{"formula": "tetragonal SrCd2In2", "sg": "I4/mmm", "xc": "GGA-PBEsol", "volume [Å³/atom]": 27}
{"formula": "rhombohedral CaZr3P4", "sg": "R-3m", "xc": "isotropic Eliashberg theory in PBEsol", "superconducting temperature by isotropic Eliashberg theory [K]": 0.4}
{"formula": "rhombohedral InGeTe3", "sg": "R-3", "xc": "r²SCAN+rVV10", "density-of-states mass of the electrons [mₑ]": 0.25, "electron mass in the lightest direction [mₑ]": 0.18, "electron mass in the heaviest direction [mₑ]": 0.31, "electrons' distance to the next band at their edge [eV]": 0.46, "density-of-states mass of the holes [mₑ]": 2.82, "hole mass in the lightest direction [mₑ]": 0.41}
{"formula": "hexagonal lithium zinc antimonide", "case": "temperature: 300", "xc": "PET-OMAD, anharmonic (SCPH) (on a structure that the potential relaxed and DFT didn't)", "lowest static frequency in the superlattice at 300 K by SCPH in a learned potential [cm⁻¹]": 19, "static frequency of the softest mode that doubles the cell at 300 K by SCPH in a learned potential [cm⁻¹]": 19, "anharmonicity σ at 300 K by SCPH in a learned potential": 0.31, "vibrational free energy at 300 K by SCPH in a learned potential [meV per atom]": -30.7, "temperature from which it is stable by SCPH in a learned potential [K]": 0.0}